{"formula": "clean W(110)", "case": "surface W atom (bonded to 10 W, and to Si of the adsorbate; level with the adsorbate-free surface's top heavy atom) beside intact adsorbed SiF4, surface concentration Γ = 0.88 nm⁻²", "xc": "RPBE ΔSCF on r2SCAN+rVV10 geometries", "remark": "its lab check passed, but had no case like this; partly dissociated, with a bond stretched by over 18%; at best metastable, as a reacted form is lower", "tungsten 4f7/2 electron binding energy below the Fermi level after calibration against a single experimental peak [eV]": 30.92, "W 4f7/2 binding energy shift relative to the substrate peak [eV]": -0.48}